Crystal  Space group  Case  Theory  Result  observed
KBa3Pb3Cl13  R3  -  r²SCAN  density 3.87 g/cm³; energy above competing phases 54 meV/atom; cohesive energy 3.75 eV/atom  -
Ti4Fe9Ga3  Pm-3m  -  r²SCAN  density 7.13 g/cm³; energy above competing phases 74 meV/atom; cohesive energy 4.52 eV/atom; states at Fermi level 0.67 per eV per atom  -
anatase-type ZrO2  I41/amd  -  r²SCAN  density 4.75 g/cm³; energy above competing phases 48 meV/atom; cohesive energy 7.47 eV/atom  ZrO2 (phase not stated): density = 6.1 g/cm³ (ceramic, approximate value), cohesive energy = 7.573 eV per atom (heats of formation)
TlTa7O19  P-6c2  -  r²SCAN  density 8.78 g/cm³; energy above competing phases 9 meV/atom; cohesive energy 7.01 eV/atom  -
TaPd24Cu2Zn10Al11  P-3m1  -  r²SCAN  density 9.35 g/cm³; states at Fermi level 0.33 per eV per atom  -
MoPt3  I4/mmm  -  r²SCAN  density 18.63 g/cm³; energy above competing phases 34 meV/atom; cohesive energy 5.95 eV/atom; states at Fermi level 0.66 per eV per atom  -
CaCeAlSiO6  R3  -  r2SCAN+U  density 5.51 g/cm³; energy above competing phases 89 meV/atom  -
WTcIr2  Ama2  -  r²SCAN  density 19.11 g/cm³; energy above competing phases 57 meV/atom; cohesive energy 7.44 eV/atom; states at Fermi level 0.49 per eV per atom  -
Ca2Pd2Ga  C2/c  -  r²SCAN  density 5.65 g/cm³; energy above competing phases -36 meV/atom; cohesive energy 3.84 eV/atom; states at Fermi level 0.23 per eV per atom  -
Ba3SnSi3Se  Cmce  spin-restricted  r2SCAN+rVV10  density 4.57 g/cm³; cohesive energy 4.39 eV/atom  -
Sr2CoMnSi2O10  P-1  -  r²SCAN  density 4.54 g/cm³; energy above competing phases 53 meV/atom; cohesive energy 5.66 eV/atom  -
Ti16N17  P-3m1  -  r2SCAN+rVV10  density 5.33 g/cm³; energy above competing phases 82 meV/atom; cohesive energy 6.76 eV/atom; states at Fermi level 0.38 per eV per atom  -
InGaSb2  Pmc21  -  r2SCAN+rVV10  density 5.65 g/cm³; energy above competing phases 22 meV/atom; cohesive energy 3.00 eV/atom  -
Ag8Cd3MnGe4Te8Se8  C2  -  r2SCAN+rVV10  density 5.84 g/cm³; energy above competing phases 42 meV/atom; cohesive energy 3.07 eV/atom  -
NaBa2La5Zn16Al8  Pmmm  -  r2SCAN+rVV10  density 5.42 g/cm³; energy above competing phases 52 meV/atom; cohesive energy 2.97 eV/atom; states at Fermi level 0.42 per eV per atom  -
Ca2AgN  Cmcm  -  r²SCAN  density 4.16 g/cm³; energy above competing phases -4 meV/atom; cohesive energy 3.66 eV/atom; states at Fermi level 0.12 per eV per atom  -
BaGe2O5  Cmce  -  r²SCAN  density 6.13 g/cm³; energy above competing phases 29 meV/atom; cohesive energy 5.24 eV/atom  -
YScO3  R-3  -  r²SCAN  density 4.63 g/cm³; cohesive energy 7.14 eV/atom  YScO3 (perovskite, Pnma): density = 4.931 g/cm³ (from unit-cell volume)
Sr2PI  R-3m  -  r²SCAN  density 3.97 g/cm³; energy above competing phases -78 meV/atom; cohesive energy 3.74 eV/atom  -
Mg8Mo16O31N  Cm  -  r2SCAN+U  density 5.51 g/cm³; energy above competing phases 23 meV/atom  -
Rb3Nb8O12  P4mm  -  r²SCAN  density 5.65 g/cm³; energy above competing phases 32 meV/atom; cohesive energy 6.16 eV/atom; states at Fermi level 0.27 per eV per atom  -
IrSi2  P4/mbm  -  r²SCAN  density 9.15 g/cm³; energy above competing phases 71 meV/atom; cohesive energy 6.01 eV/atom; states at Fermi level 0.26 per eV per atom  -
rutile GeO2  -  -  r²SCAN  density 6.19 g/cm³; energy above competing phases -471 meV/atom; cohesive energy 4.97 eV/atom  density = 6.279 g/cm³ (rutile structure, 298 K), cohesive energy = 340.9 kcal/mol (rutile)
CuVO3  R3c  -  r2SCAN+U  density 5.37 g/cm³; energy above competing phases 78 meV/atom  -
Cs2Cd2O3  P2_1/c  -  SCAN  density 6.22 g/cm³  -
Sr4Ag7Se8  P3m1  -  r²SCAN  density 5.89 g/cm³; energy above competing phases 37 meV/atom; cohesive energy 3.54 eV/atom; states at Fermi level 0.33 per eV per atom  -
ordered In0.5Al0.5Br2  Pnna  -  r²SCAN  density 3.67 g/cm³; energy above competing phases -64 meV/atom; cohesive energy 3.04 eV/atom  -
Tl  Fm-3m  -  r²SCAN  density 11.39 g/cm³; cohesive energy 2.07 eV/atom; states at Fermi level 0.593 per eV per atom  Tl (P63/mmc): cohesive energy = 181 kJ/mol (sublimation enthalpy); Tl (α, P63/mmc): density = 11.86 g/cm³ (298 K)
Sc2HfNi4Ge2Si2  Immm  -  r²SCAN  density 7.43 g/cm³; energy above competing phases 12 meV/atom; cohesive energy 5.38 eV/atom; states at Fermi level 0.54 per eV per atom  -
Mg2SiO4  R-3  -  r²SCAN  density 2.68 g/cm³; cohesive energy 5.81 eV/atom  Mg2SiO4 (orthorhombic, Pnma): density = 3.21 g/cm³ (298 K)
RhPtSb  Pnma  -  r²SCAN  density 13.55 g/cm³; energy above competing phases 61 meV/atom; cohesive energy 4.86 eV/atom; states at Fermi level 0.27 per eV per atom  -
La2OSeF2  P6_3/m  -  r²SCAN  density 5.96 g/cm³; energy above competing phases -14 meV/atom; cohesive energy 6.28 eV/atom  -